Computed values

1. SnCe in Pm3̄m: WC (remark: doubtful: it includes the strain energy of another functional's geometry) structural energy difference relative to the I41/amd form 66.79 meV/atom
2. SiO2 in I41/amd, started as anatase: PBEsol structural energy difference relative to the I41/amd form 114.5 meV/atom